Ta3Mo(100) surface (P4/nmm), 9.7 Å thick | HSE12s | calculated band gap: 0.0 eV
Ti3Se2 (I4/mmm), isolated sheet, layer count 1 | HSE06+D3(BJ) (remark: doubtful) | work function: 4.3 eV